First-principles data

* Cu2BaNb2O7 (I4/mmm, #139): MACE-MPA-0 (machine-learned potential) formation energy from the elements -2.19 eV atom⁻¹
* Ti3TaZn2C2 (P3m1): r2SCAN meta-GGA formation energy from the elements -0.62 eV atom⁻¹
* Ti3Cu2AgS8 (R-3m, #166): PET-OMat-S (machine-learned potential) formation energy from the elements -0.87 eV atom⁻¹
* HfAuSiAs (P4/nmm, #129): DFT-LDA formation energy from the elements -0.47 eV atom⁻¹
* Nb2CuCS2 (P3m1, #156): DFT-LDA (remark: doubtful: it includes the strain energy of another functional's geometry) formation energy from the elements -0.87 eV atom⁻¹
* CrTi2NbN4 (C2/m, #12): MACE-MPA-0 (machine-learned potential) formation energy from the elements -1.23 eV atom⁻¹
* HfZr3Pb2As2 (P3m1): SevenNet-0 (machine-learned potential) formation energy from the elements -0.68 eV atom⁻¹
* VSi4 (Im-3m, #229): mBEEF formation energy from the elements 0.17 eV atom⁻¹
* LaNi4Sb2 (R-3m, #166): MACE-MPA-0 (machine-learned potential) formation energy from the elements -0.43 eV atom⁻¹
* Ti7Ni (Im-3m): PET-OMat-S (machine-learned potential) formation energy from the elements 0.02 eV atom⁻¹
* Co2HfGe2 (I4/mmm): MS2 (remark: doubtful: it includes the strain energy of another functional's geometry) formation energy from the elements -0.48 eV atom⁻¹
* zinc sulfide (P3m1, #156): LAK (remark: doubtful: it includes the strain energy of another functional's geometry) formation energy from the elements -1.12 eV atom⁻¹; vs experiment: ZnS (cubic, F-43m): formation enthalpy = -205.2 kJ/mol (298 K)
* Sb2STe2 (R-3m, #166): r2SCAN meta-GGA (remark: doubtful: it includes the strain energy of another functional's geometry) formation energy from the elements -0.18 eV atom⁻¹
* VSi (P2_13, #198): OFR2 formation energy from the elements -0.43 eV atom⁻¹
* Ba4CaTe5 (R-3m): PET-OMat-S (machine-learned potential) formation energy from the elements -1.75 eV atom⁻¹
* Co2Al2Pb (P-3m1): PET-OMat-S (machine-learned potential) formation energy from the elements -0.04 eV atom⁻¹
* SrYNaSe3 (Cmcm, #63): r2SCAN meta-GGA formation energy from the elements -1.92 eV atom⁻¹
* K2MgZrSe3S (C2/m, #12), C2/m configuration, 50% heteroatomic pairs: PET-OMat-S (machine-learned potential) formation energy from the elements -1.34 eV atom⁻¹
* FeRh2Ga3 (P4/mmm): SCAN (remark: doubtful: it includes the strain energy of another functional's geometry) formation energy from the elements -0.49 eV atom⁻¹
* Zr5CrN6 (C2/m, #12): DFT (PBEsol) (remark: not the ground state) formation energy from the elements -1.64 eV atom⁻¹
* ZrSeHBr (R3m): r²SCAN+D3(BJ) formation energy from the elements -1.41 eV atom⁻¹
* LaZnGa (Imma, #74): r2SCAN meta-GGA formation energy from the elements -0.53 eV atom⁻¹
* LaCu3Sb2 (P-3m1, #164): LAK (remark: doubtful: it includes the strain energy of another functional's geometry) formation energy from the elements -0.40 eV atom⁻¹
* AgZnVO4 (I-4, #82): HSE06 hybrid DFT formation energy from the elements -1.75 eV atom⁻¹